Simulation summary

Crystal	Symmetry	Case	Functional	Remark	Result
one additional Ir atom in a densified amorphous SiO2 network	-	charge state +1, EF at midgap, averaged over the lowest-energy site of each cell	r2SCAN	not checked against measurements; the glass is a bond-switching model	formation energy in the Ir-rich limit (bulk Ir reference) 5.65 eV; dissolution energy with respect to a free Ir atom -1.46 eV
ZrC	#225	germanium-on-zirconium substitution (GeZr), chemical potentials bounded by the elemental phases or spontaneous vacancy formation, competing compounds not considered	PBEsol on r²SCAN geometries	not checked against measurements	defect formation energy of dissolved Ge, Zr-rich chemical potentials, bulk Ge reference 5.60 eV; defect formation energy of dissolved Ge, C-rich chemical potentials, bulk Ge reference 4.63 eV
amorphous Ge2As3Se5 with one added Ru atom	-	for q = 0, averaged over cells with only the lowest-energy site of each counted	DD-PBE0 on r²SCAN geometries	not checked against measurements; a learned potential made the glass; the guest binds to a flaw of the glass in some cells; the glass settled further in some cells	dissolution energy with respect to a free Ru atom -6.09 eV
CoSi2	Fm-3m	K on Si's site, rich limits set by the pure elements or spontaneous vacancies, ignoring other compounds	r2SCAN	not checked against measurements	defect formation energy of dissolved K, Co-rich chemical potentials, bulk K reference 5.63 eV; defect formation energy of dissolved K, Si-rich chemical potentials, bulk K reference 6.24 eV